* zinc blende SZn: DFT (PBE) relative energy E<sub>rel</sub> vs. the P63mc (form 1) polymorph -1.30 meV atom⁻¹
* 6H-CSi (No. 186), started as P63mc (form 2): SevenNet-0 (machine-learned potential) relative energy E<sub>rel</sub> vs. the P63mc (form 1) polymorph 0.56 meV atom⁻¹